Calculated properties

Calculations on Cd4Hg3S6Se in R3m with DFT-r2SCAN yield a mean electron effective mass of 0.06 electron masses. Calculations on SrCaCu4O4 in I-4m2 (under +6.75% shear between [100] and [001]) with DFT-r2SCAN (remark: doubtful: the cells may differ in a second way, such as a distortion that only some of them made, so their differences needn't come from the stated change) yield a mean electron effective mass of 0.34 electron masses. Calculations on BaSbAsO6 in P312 with DFT (LDA) yield a mean electron effective mass of 0.43 electron masses. With vdW-DF, we obtain for MoInO4 in P-3m1 (remark: doubtful) a mean electron effective mass of 3.04 electron masses. With mBEEF, we obtain for C14H8S6 in P21/c (under an applied pressure of 4 GPa) a mean electron effective mass of 1.62 electron masses. With vdW-DF2, we obtain for LiFeBr2I2 in C2 ((001) in-plane biaxial strain of +1.5%, no out-of-plane cell relaxation) a mean electron effective mass of 6.49 electron masses. With PBEsol+D3(BJ), we obtain for C2H6Hg in P21/c (under an applied pressure of 0.5 GPa) a mean electron effective mass of 0.82 electron masses. With DFT-PBEsol, we obtain for KInP2S7 in C2 (under an applied pressure of 1 GPa) a mean electron effective mass of 1.14 electron masses. With DFT-r2SCAN, we obtain for KBaAgHfS4 in P-42c a mean electron effective mass of 1.06 electron masses. Calculations on C7H5P in Pc (under uniaxial strain of +1% in the [010] direction) with HSE06+D3 (remark: doubtful: the cell may not be fully relaxed) yield a mean electron effective mass of 2.17 electron masses. With HISS, we obtain for C10H4Br4N2 in Cc (under an applied pressure of 6 GPa) a mean electron effective mass of 1.96 electron masses. Calculations on C18H12N4 in P-1 ((001) in-plane biaxial strain of +1.5%) with non-SCC DFTB+LJ (tight binding) (remark: doubtful) yield a mean electron effective mass of 6.65 electron masses.